* Ti$_{4}$CN$_{3}$ (space group P4/mmm), S$_{N}$ (site 2 of 2), 1 out of 12: optB88-vdW (remark: doubtful: it includes the strain energy of another functional's geometry) substitution energy E$_{sub}$ 2.52 eV
* AlBAs$_{2}$ (space group R3m), C$_{As}$ (next to 1 B), 1 out of 14: SCAN (remark: doubtful: it includes the strain energy of another functional's geometry) substitution energy E$_{sub}$ 0.07 eV
* GaAl3O6 (space group R-3), Ge substituting for Ga, 1 in 4: GGA-PBE substitution energy E$_{sub}$ 2.75 eV
* Pt3PdGe2Si2 (space group Pm), Al substituting for Si (8-fold site), 1 in 8: GGA-PBEsol substitution energy E$_{sub}$ -0.66 eV